formula	case	functional	remark	E_surf (mean of both faces) [J/m^2]	absolute vacuum-level difference between the two surfaces [eV]
a free-standing (101) film of 5 cation layers cut from non-polar orthorhombic (Pbcn) ZrO2	indexed on a 5.0 × 5.6 × 5.2 Å cell, bare	PBEsol on r2SCAN+rVV10 geometries	not checked against measurements; the Pbcn crystal isn't quite a minimum; it may have no barrier to the lower form; only metastable	1.46	0.34